{"compound": "single W adatom at a type-A step edge (square microfacet) of Cu(111)", "method": "transition-state theory on r²SCAN+rVV10", "remark": "this method missed its lab check on barriers; the adatom is metastable, as it's lower once it enters or rearranges the surface", "rate per path of hopping along the step's foot (25 °C) [s⁻¹]": 860000, "rate per path of hopping along the step's foot (100 °C) [s⁻¹]": 1.7e+07, "rate per path of hopping along the step's foot (250 °C) [s⁻¹]": 5e+08, "rate per path of hopping along the step's foot (400 °C) [s⁻¹]": 3.3e+09}
{"compound": "a single Ag adatom at a B step (with a triangular microfacet) of Os(0001)", "method": "transition-state theory on r²SCAN+rVV10", "remark": "this method missed its lab check on barriers", "rate per path of hopping along the step's foot (25 °C) [s⁻¹]": 390000, "rate per path of hopping along the step's foot (100 °C) [s⁻¹]": 8.2e+06, "rate per path of hopping along the step's foot (250 °C) [s⁻¹]": 2.6e+08, "rate per path of hopping along the step's foot (400 °C) [s⁻¹]": 1.8e+09}
{"compound": "single Ni atom adsorbed at a close-packed step of Ag(100)", "method": "transition-state theory on r²SCAN+rVV10", "remark": "this method missed its lab check on barriers; the adatom is metastable, as it's lower once it enters or rearranges the surface; functionals disagree on its spin", "rate per path of hopping along the step's foot (25 °C) [s⁻¹]": 94000, "rate per path of hopping along the step's foot (100 °C) [s⁻¹]": 3.2e+06, "rate per path of hopping along the step's foot (250 °C) [s⁻¹]": 1.9e+08, "rate per path of hopping along the step's foot (400 °C) [s⁻¹]": 1.7e+09}
{"compound": "single Ta atom adsorbed at a close-packed step of Ni(100)", "method": "transition-state theory on r²SCAN+rVV10 with RPBE's prefactor", "remark": "this method missed its lab check on barriers; the adatom is metastable, as it's lower once it enters or rearranges the surface", "rate per path of hopping along the step's foot (25 °C) [s⁻¹]": 7300, "rate per path of hopping along the step's foot (100 °C) [s⁻¹]": 380000, "rate per path of hopping along the step's foot (250 °C) [s⁻¹]": 3.4e+07, "rate per path of hopping along the step's foot (400 °C) [s⁻¹]": 4.1e+08}
{"compound": "single Pt adatom at a type-A step edge (square microfacet) of Co(0001)", "method": "transition-state theory on r²SCAN+rVV10 with RPBE's prefactor", "remark": "this method missed its lab check on barriers", "rate per path of hopping along the step's foot (25 °C) [s⁻¹]": 1400, "rate per path of hopping along the step's foot (100 °C) [s⁻¹]": 98000, "rate per path of hopping along the step's foot (250 °C) [s⁻¹]": 1.3e+07, "rate per path of hopping along the step's foot (400 °C) [s⁻¹]": 1.9e+08}
{"compound": "single W adatom at a type-A step edge (square microfacet) of Mg(0001)", "method": "transition-state theory on r²SCAN+rVV10", "remark": "this method missed its lab check on barriers; the adatom is metastable, as it's lower once it enters or rearranges the surface", "rate per path of hopping along the step's foot (25 °C) [s⁻¹]": 28000, "rate per path of hopping along the step's foot (100 °C) [s⁻¹]": 1.1e+06, "rate per path of hopping along the step's foot (250 °C) [s⁻¹]": 6.7e+07, "rate per path of hopping along the step's foot (400 °C) [s⁻¹]": 6.6e+08}
{"compound": "adsorbed Ru monomer at a type-B step (triangular microfacet) on Pd(111)", "method": "transition-state theory on PBEsol", "remark": "the same calculation in r2SCAN+rVV10 missed its lab check on barriers; the adatom is metastable, as it's lower once it enters or rearranges the surface", "rate per path of hopping along the step's foot (25 °C) [s⁻¹]": 250, "rate per path of hopping along the step's foot (100 °C) [s⁻¹]": 25000, "rate per path of hopping along the step's foot (250 °C) [s⁻¹]": 4.9e+06, "rate per path of hopping along the step's foot (400 °C) [s⁻¹]": 9.1e+07}
{"compound": "single Mo atom adsorbed at a close-packed step of Ta(110)", "method": "transition-state theory on r²SCAN+rVV10 with PBEsol's prefactor", "remark": "this method missed its lab check on barriers; the slab's magnetism may be an artefact", "rate per path of hopping along the step's foot (25 °C) [s⁻¹]": 2900, "rate per path of hopping along the step's foot (100 °C) [s⁻¹]": 180000, "rate per path of hopping along the step's foot (250 °C) [s⁻¹]": 1.9e+07, "rate per path of hopping along the step's foot (400 °C) [s⁻¹]": 2.5e+08}
{"compound": "single Rh adatom at a type-A step edge (square microfacet) of Zn(0001)", "method": "transition-state theory on RPBE", "remark": "the same calculation in r2SCAN+rVV10 missed its lab check on barriers; the adatom is metastable, as it's lower once it enters or rearranges the surface; the adatom is partly embedded, or the surface buckles under it; the prefactor is assumed, and may be tenfold off; only a scale, as the barrier is under 3 kT", "rate per path of hopping along the step's foot (25 °C) [s⁻¹]": 4.9e+12, "rate per path of hopping along the step's foot (100 °C) [s⁻¹]": 6.5e+12, "rate per path of hopping along the step's foot (250 °C) [s⁻¹]": 9.5e+12, "rate per path of hopping along the step's foot (400 °C) [s⁻¹]": 1.3e+13}
{"compound": "adsorbed Sb monomer at a type-B step (triangular microfacet) on Al(111)", "method": "transition-state theory on r²SCAN+rVV10", "remark": "this method missed its lab check on barriers", "rate per path of hopping along the step's foot (25 °C) [s⁻¹]": 1500, "rate per path of hopping along the step's foot (100 °C) [s⁻¹]": 93000, "rate per path of hopping along the step's foot (250 °C) [s⁻¹]": 1e+07, "rate per path of hopping along the step's foot (400 °C) [s⁻¹]": 1.4e+08}
{"compound": "single Fe adatom at a type-A step edge (square microfacet) of Ru(0001)", "method": "transition-state theory on PBEsol", "remark": "the same calculation in r2SCAN+rVV10 missed its lab check on barriers", "rate per path of hopping along the step's foot (25 °C) [s⁻¹]": 0.29, "rate per path of hopping along the step's foot (100 °C) [s⁻¹]": 140, "rate per path of hopping along the step's foot (250 °C) [s⁻¹]": 160000, "rate per path of hopping along the step's foot (400 °C) [s⁻¹]": 7.9e+06}